First-principles data

| compound | system | theory | remark | log₁₀ of the reaction probability per gas-surface collision at 300 °C, without blocking by the layer |
|---|---|---|---|---|
| bond-breaking step NH3* → NH2* + hydrogen adatom on molybdenum (110) with a preadsorbed NH density of 7.1 nm⁻² | simulation cell of 1.12 nm² in the surface plane | harmonic transition-state theory on rev-vdW-DF2 | this method missed its lab check on clean surfaces' barriers; the layer has a lower arrangement that the search missed; counts from the reactant's rearranged layer; the search may have missed a lower arrangement of the layer; any barrier to entering the layer is left out | -1.6 |